First-principles data

orthorhombic N2O3Zr3 (space group Cmc21) | DFT (r2SCAN) | average volume per atom: 14.4 A^3/atom